DFT results

Q: What does PET-MAD-S 1.6 (machine-learned potential) give for As3 K1 Mg4 in R3̄m?
A: The formation energy from the elements is -0.81 eV/atom.

Q: What does HSE06 give for Au1 Hf1 Pt2 in I4/mmm (under biaxial strain of -0.5% in the (001) plane)?
A: The wavenumber of the lowest-lying optical phonon at the Brillouin zone centre (negative if imaginary) is 110.0 cm⁻¹.

Task: estimate the PBEsol result for nickel metasilicate in R3c (remark: without LO-TO splitting).
Answer: top zone-centre optical mode 787 cm⁻¹

Q: What does B1WC give for Cs1 O2 Sc1 in P4/nmm?
A: The calculated minimum vertical band gap is 5.070 eV.

Task: estimate the HSE06 result for O1 Se1 Zn2 in I4̄2d.
Answer: cell volume per atom 16.6 Å3/atom

Task: estimate the r2SCAN result for Ga2 Mo1 Ti2 in C2/m.
Answer: average of the 12 shortest interatomic distances from the Ga site 2.819 Å

Task: estimate the HSE12s+SOC result for Al1 Hf1 Si1 in Fdd2.
Answer: average DOS within approximately ±0.2 eV of the Fermi level 0.526 states/eV per atom

Q: What does optPBE-vdW give for CaTlInCl4 in Cm?
A: The CBM effective mass is 0.67 m0.